DFT results

We ran r²SCAN on CdPd2Mg in I4/mmm and found that its bulk elastic modulus is 119 GPa.